Computed values

Formula & Symmetry & Theory & Remark & Calculated energy gap [eV] \\
\hline
calcium aluminum germanide (Ca$_{3}$Al$_{2}$Ge$_{3}$) & Pnma, #62 & HSE06 hybrid DFT & - & 0.00 \\
C$_{4}$HN$_{7}$O$_{3}$ & P2$_{1}$/c, #14 & HSE06 hybrid DFT & - & 3.25 \\
C$_{25}$H$_{27}$N$_{3}$O$_{4}$ & P1, #1 & r2SCAN+rVV10 & - & 2.33 \\
Ce$_{2}$Ga$_{2}$IBr & P3m1, #156 & r2SCAN+rVV10 & - & 0.00 \\
lanthanum cerium yttrium nitride (LaCeY$_{2}$N$_{4}$) & P2/m, #10 & HSE06 hybrid DFT & - & 0.00 \\
Li$_{4}$InSbO$_{6}$ & C2, #5 & r2SCAN meta-GGA & - & 3.83 \\
potassium magnesium plutonium chloride (KMgPuCl$_{6}$) & P$\bar{3}$1c, #163 & HSE06 hybrid DFT & - & 3.62 \\
magnesium tantalum fluoride (MgTaF$_{6}$) & C2/m, #12 & r2SCAN meta-GGA & - & 0.97 \\
C$_{14}$H$_{11}$ClN$_{2}$O$_{4}$S & P2$_{1}$, #4 & HSE06 hybrid DFT & - & 4.38 \\
tungsten aluminum silicide (W$_{2}$AlSi) & P4mm, #99 & r2SCAN meta-GGA & - & 0.00 \\
potassium thallium zinc chloride (KTlZn$_{2}$Cl$_{8}$) & C2/m, #12 & r2SCAN+rVV10 & - & 1.97 \\
monoclinic Ba$_{2}$CoSi$_{2}$O$_{7}$ & - & HSE06 hybrid DFT & - & 4.74 \\
zirconium palladium silicide (Zr$_{3}$Pd$_{2}$Si$_{4}$) & C2/m, #12 & r2SCAN meta-GGA & - & 0.00 \\
lithium yttrium protactinium selenide (Li$_{4}$Y$_{3}$PaSe$_{8}$) & R$\bar{3}$m, #166 & r2SCAN meta-GGA & - & 0.00 \\
Ba$_{3}$CrSb$_{2}$O$_{9}$ & P$\bar{3}$m1, #164 & HSE06 hybrid DFT & - & 0.00 \\
La2MgCo2 & Immm & r2SCAN meta-GGA & - & 0.00 \\
Ca2Zn4GeSi3 & P-4m2 & r2SCAN meta-GGA & - & 0.00 \\
RbK2Tl3Cl6 & C2/m & r2SCAN+rVV10 & - & 3.98 \\
actinium palladium iodide (AcPdI) & R$\bar{3}$m, #166 & r2SCAN+rVV10 & - & 0.45 \\
Rh-Al compound Rh$_{5}$Al$_{6}$ & Immm, #71 & r2SCAN meta-GGA & - & 0.00 \\
manganese vanadium selenide (Mn$_{2}$VSe$_{3}$) & P2$_{1}$/m, #11 & HSE06 hybrid DFT & - & 0.59 \\
ScCo$_{2}$SiB & I4mm, #107 & HSE06 hybrid DFT & - & 0.00 \\
rubidium dysprosium chloride (RbDy$_{2}$Cl$_{7}$) & Pnma, #62 & HSE06 hybrid DFT & 4f levels left out & 5.82 \\
RbBrO$_{4}$ & Pnma, #62 & HSE06 hybrid DFT & - & 5.72 \\
C$_{4}$H$_{12}$O$_{6}$P$_{2}$ & P$\bar{1}$, #2 & HSE06 hybrid DFT & - & 8.00 \\
zero-dimensional perovskite Cs$_{4}$SnBr$_{6}$ & - & r2SCAN+rVV10 & - & 3.55 \\
CaB$_{2}$S$_{4}$ & Cccm, #66 & HSE06 hybrid DFT & - & 3.26 \\
Cs$_{2}$MgGeBr$_{6}$ & Fm$\bar{3}$m, #225 & HSE06 hybrid DFT & - & 3.12 \\
LaAsO$_{3}$ & R$\bar{3}$m, #166 & HSE06 hybrid DFT & - & 5.28 \\
thallium copper americium selenide (TlCuAmSe$_{3}$) & Cmcm, #63 & HSE06 hybrid DFT & - & 0.00 \\
V$_{4}$OF$_{11}$ & P1, #1 & r2SCAN+U & - & 1.23 \\
silver manganese selenide (Ag$_{2}$MnSe$_{3}$) & C2/c, #15 & HSE06 hybrid DFT & - & 0.00 \\